Calculated properties

PBEsol on HSE06 geometries predicts that O on As's site next to Si on As's site in zinc-blende GaAs [F-43m] (charge -1, spin 1/2, about C1 symmetry, nucleus: As with 4 Ga at 2.44 to 2.47 Å, 2.47 Å from the atom with the most spin) (remark: this charge is never the stable one; the isotropic part lacks core polarization; in a test radical the isotropic part was over 25% off the all-electron value) has an isotropic part of the ⁷⁵As hyperfine interaction of 79.9 MHz and an axial component T of the As-75 hyperfine tensor (A∥ = a_iso + 2T) of 12.2 MHz.
r²SCAN+rVV10//rev-vdW-DF2 predicts that the reaction Ru(dmpd)2* → Ru(CH3C(CH)CHC(CH2)CH3)(dmpd)* + H* on Ru(0001) precovered with 0.6 dmpd per nm² (1.59 nm² cell, dmpd: 2,4-dimethylpentadienyl) (remark: the same calculation in rev-vdW-DF2 missed its lab check on clean surfaces' barriers; any barrier to entering the layer is left out) has an ETS − E(gas-phase reactant) of -1.50 eV.